{"compound": "NiPTa", "space_group": "Pnma", "system": "conduction electrons", "method": "HSE06+SOC", "Seebeck coefficient α for a doping density of 1e+18/cm³ at 600 K [uV/K]": 17, "Seebeck coefficient α for a doping density of 1e+19/cm³ at 600 K [uV/K]": 15, "Seebeck coefficient α for a doping density of 1e+20/cm³ at 600 K [uV/K]": -5, "Seebeck coefficient α for a doping density of 1e+21/cm³ at 600 K [uV/K]": -69}
{"compound": "rock-salt neodymium nitride", "system": "conduction electrons", "method": "HSE06", "Seebeck coefficient α for a doping density of 1e+18/cm³ at 600 K [uV/K]": -470, "Seebeck coefficient α for a doping density of 1e+19/cm³ at 600 K [uV/K]": -304, "Seebeck coefficient α for a doping density of 1e+20/cm³ at 600 K [uV/K]": -132}
{"compound": "Cu₂SSe₂Sn", "space_group": "Cmc2₁", "system": "conduction electrons", "method": "HSE06+SOC", "Seebeck coefficient α for a doping density of 1e+18/cm³ at 600 K [uV/K]": -281, "Seebeck coefficient α for a doping density of 1e+19/cm³ at 600 K [uV/K]": -129, "Seebeck coefficient α for a doping density of 1e+20/cm³ at 600 K [uV/K]": -80}
{"compound": "1T-SSeSn", "system": "positive charge carriers (holes)", "method": "r2SCAN+SOC", "remark": "The undoped crystal's own electrons and holes change the coefficient by 10 μV/K or more up to 10¹⁸ per cm³ at 900 K, and the second set's often at heavier doping and lower temperature too. Those values hang on the gap, and on giving electrons and holes the same relaxation time. r2SCAN usually makes a gap too narrow. HSE06 gives these bands a gap of 1.48 eV", "Seebeck coefficient α for a doping density of 1e+18/cm³ at 600 K [uV/K]": 715, "Seebeck coefficient α for a doping density of 1e+19/cm³ at 600 K [uV/K]": 518, "Seebeck coefficient α for a doping density of 1e+20/cm³ at 600 K [uV/K]": 325, "Seebeck coefficient α for a doping density of 1e+21/cm³ at 600 K [uV/K]": 158}
{"compound": "ScOCl", "space_group": "Pmmn", "system": "holes", "method": "HSE06+SOC", "Seebeck coefficient α for a doping density of 1e+18/cm³ at 600 K [uV/K]": 799, "Seebeck coefficient α for a doping density of 1e+19/cm³ at 600 K [uV/K]": 601, "Seebeck coefficient α for a doping density of 1e+20/cm³ at 600 K [uV/K]": 404, "Seebeck coefficient α for a doping density of 1e+21/cm³ at 600 K [uV/K]": 215}
{"compound": "MgS₂Zn", "space_group": "P4̄m2", "system": "conduction electrons", "method": "HSE06+SOC", "Seebeck coefficient α for a doping density of 1e+18/cm³ at 600 K [uV/K]": -398, "Seebeck coefficient α for a doping density of 1e+19/cm³ at 600 K [uV/K]": -208, "Seebeck coefficient α for a doping density of 1e+20/cm³ at 600 K [uV/K]": -68}
{"compound": "Sn2(PO4)Cl", "space_group": "Ama2", "system": "electrons", "method": "HSE06+SOC", "Seebeck coefficient α for a doping density of 1e+18/cm³ at 600 K [uV/K]": -611, "Seebeck coefficient α for a doping density of 1e+19/cm³ at 600 K [uV/K]": -413, "Seebeck coefficient α for a doping density of 1e+20/cm³ at 600 K [uV/K]": -225, "Seebeck coefficient α for a doping density of 1e+21/cm³ at 600 K [uV/K]": -81}
{"compound": "MgCd2O3", "space_group": "P-3m1", "system": "electrons", "method": "HSE06+SOC", "Seebeck coefficient α for a doping density of 1e+18/cm³ at 600 K [uV/K]": -393, "Seebeck coefficient α for a doping density of 1e+19/cm³ at 600 K [uV/K]": -204, "Seebeck coefficient α for a doping density of 1e+20/cm³ at 600 K [uV/K]": -66}
{"compound": "BaSn(BO3)2", "space_group": "R-3", "system": "electrons", "method": "r2SCAN+SOC", "Seebeck coefficient α for a doping density of 1e+18/cm³ at 600 K [uV/K]": -550, "Seebeck coefficient α for a doping density of 1e+19/cm³ at 600 K [uV/K]": -353, "Seebeck coefficient α for a doping density of 1e+20/cm³ at 600 K [uV/K]": -173, "Seebeck coefficient α for a doping density of 1e+21/cm³ at 600 K [uV/K]": -58}
{"compound": "Ag3HfF7", "space_group": "Cm", "system": "holes", "method": "r2SCAN+SOC", "remark": "The holes are so heavy that they may hop rather than move in bands, which the calculation assumes", "Seebeck coefficient α for a doping density of 1e+18/cm³ at 600 K [uV/K]": 845, "Seebeck coefficient α for a doping density of 1e+19/cm³ at 600 K [uV/K]": 647, "Seebeck coefficient α for a doping density of 1e+20/cm³ at 600 K [uV/K]": 448, "Seebeck coefficient α for a doping density of 1e+21/cm³ at 600 K [uV/K]": 248}
{"compound": "silver hexafluorotantalate", "space_group": "P4₂/mcm", "system": "conduction electrons", "method": "r2SCAN+SOC", "remark": "The electrons are so heavy that they may hop rather than move in bands, which the calculation assumes", "Seebeck coefficient α for a doping density of 1e+18/cm³ at 600 K [uV/K]": -794, "Seebeck coefficient α for a doping density of 1e+19/cm³ at 600 K [uV/K]": -596, "Seebeck coefficient α for a doping density of 1e+20/cm³ at 600 K [uV/K]": -398, "Seebeck coefficient α for a doping density of 1e+21/cm³ at 600 K [uV/K]": -210}
{"compound": "Al₄As₂O₉", "space_group": "Pbam", "system": "conduction electrons", "method": "HSE06+SOC", "Seebeck coefficient α for a doping density of 1e+18/cm³ at 600 K [uV/K]": -560, "Seebeck coefficient α for a doping density of 1e+19/cm³ at 600 K [uV/K]": -363, "Seebeck coefficient α for a doping density of 1e+20/cm³ at 600 K [uV/K]": -178, "Seebeck coefficient α for a doping density of 1e+21/cm³ at 600 K [uV/K]": -54}
{"compound": "BiCdS2Br", "space_group": "C2/m", "system": "electrons", "method": "HSE06+SOC", "Seebeck coefficient α for a doping density of 1e+18/cm³ at 600 K [uV/K]": -610, "Seebeck coefficient α for a doping density of 1e+19/cm³ at 600 K [uV/K]": -413, "Seebeck coefficient α for a doping density of 1e+20/cm³ at 600 K [uV/K]": -222, "Seebeck coefficient α for a doping density of 1e+21/cm³ at 600 K [uV/K]": -47}
{"compound": "hexagonal yttrium oxysulfide", "system": "conduction electrons", "method": "r2SCAN+SOC", "Seebeck coefficient α for a doping density of 1e+18/cm³ at 600 K [uV/K]": -597, "Seebeck coefficient α for a doping density of 1e+19/cm³ at 600 K [uV/K]": -400, "Seebeck coefficient α for a doping density of 1e+20/cm³ at 600 K [uV/K]": -210, "Seebeck coefficient α for a doping density of 1e+21/cm³ at 600 K [uV/K]": -76}
{"compound": "Rb₂Te₅", "space_group": "C2/m", "system": "positive charge carriers (holes)", "method": "HSE06+SOC", "Seebeck coefficient α for a doping density of 1e+18/cm³ at 600 K [uV/K]": 490, "Seebeck coefficient α for a doping density of 1e+19/cm³ at 600 K [uV/K]": 301, "Seebeck coefficient α for a doping density of 1e+20/cm³ at 600 K [uV/K]": 157, "Seebeck coefficient α for a doping density of 1e+21/cm³ at 600 K [uV/K]": 91}
{"compound": "wadeite-type O₉Rb₂Si₃Ti", "system": "positive charge carriers (holes)", "method": "HSE06+SOC", "Seebeck coefficient α for a doping density of 1e+18/cm³ at 600 K [uV/K]": 820, "Seebeck coefficient α for a doping density of 1e+19/cm³ at 600 K [uV/K]": 622, "Seebeck coefficient α for a doping density of 1e+20/cm³ at 600 K [uV/K]": 424, "Seebeck coefficient α for a doping density of 1e+21/cm³ at 600 K [uV/K]": 229}